Eu3Ni4In4 (I-43m, #217) by DFT (PBEsol) → length of lattice vector a 7.730 Å
ordered Sb2Se0.5Te2.5 (P2/m, #10), nanosheet, 3 layers thick by r²SCAN+D3(BJ) → VBM depth below vacuum 4.8 eV
ordered Sn0.5Ge0.5SSe (Pm, #6), nanosheet, 2 layers thick by r²SCAN+rVV10 → calculated direct gap Eg,dir 0.578 eV
Pt2Al3 (P-3m1, #164), Ga_Al center (11-fold site), 1-in-18 replacement by PW91 (remark: doubtful: it includes the strain energy of another functional's geometry) → substitutional energy 0.7 eV
NaInF4 (R-3m, #166) by DFT (PBE) → lowest Γ-point phonon frequency excluding acoustic modes (imaginary reported as negative) 108.3 1/cm, ε∞ (isotropic average) 2.328, orientationally averaged refractive index in the long-wavelength limit 1.526, optical birefringence (extraordinary minus ordinary) -0.023
Al2CTe (R3m), (11-20) surface, 9.2 Å film by DFT (PBEsol) → electron affinity 4.0 eV
purple plague (AuAl2) (Fm-3m), (110) surface, 10.7 Å film by DFT (r2SCAN) (remark: doubtful) → electronic DOS in a window of about ±0.2 eV centered on the Fermi energy 0.320 states/eV per atom
ZrMoTe8 (P422, #89) by AM05 (remark: doubtful: it includes the strain energy of another functional's geometry) → E_form -0.4 eV/atom